InGaZnO4 (amorphous, low density, 5.53 g/cm³), Ga atom (bonded to 4 O at 1.80 to 1.93 Å), defect-free quenched configuration #4; HSE06 on r2SCAN geometries (remark: such values missed their lab check; a learned potential made the glass); C_Q(⁷¹Ga) 18.4 MHz